DFT results

- triclinic C₁₁H₁₄O₃ in #1: r2SCAN+rVV10 electron DOS mass mde 3.7 m_0, effective conduction band density of states (300 K) 1.8e+20 cm⁻³, energy distance from the lowest conduction band to the next 0.39 eV, hole effective mass 8.1 m_0, valence band DOS mass 12 m_0, valence-band effective DOS at 300 K 1e+21 cm⁻³
- hexagonal HfFe₆Si₆ in #191: r2SCAN elastic stiffness constant C11 312 GPa, elastic stiffness constant C12 86.4 GPa, elastic stiffness constant C13 75.6 GPa, elastic stiffness constant C33 429 GPa, elastic stiffness constant C44 105 GPa
- tetragonal Ti₂PtGa in #123: r2SCAN E_form -0.67 eV atom⁻¹
- hexagonal Zr₆IrAl₂ in #189, iridium-193 Mössbauer spectra: r2SCAN Ir isomer shift relative to Ir metal 2.66 mm/s